Computed values

* AB-type thermal ALD process for Ru on Ru(0001) (A = Ru(DMPD)2, B = CH₃CH₂OH), doses: 10 Pa for 2 s then 100 Pa for 10 s, with 5 s purges, dmpd: 2,4-dimethylpentadienyl: a mean-field microkinetic model on r2SCAN+rVV10//rev-vdW-DF2 (worse than guessing on published processes) (remark: this model missed its lab check; the model has no sink for the precursor's carbon, so any that stays limits growth; no growth of Ru, with solid C favoured; that may be false, as this functional puts deposition too far uphill) net growth per cycle (GPC) of Ru at 100 °C 0.00 atoms/nm², net growth per cycle (GPC) of Ru at 200 °C 0.00 atoms/nm², net growth per cycle (GPC) of Ru at 300 °C 0.00 atoms/nm², net growth per cycle (GPC) of Ru at 400 °C 0.00 atoms/nm²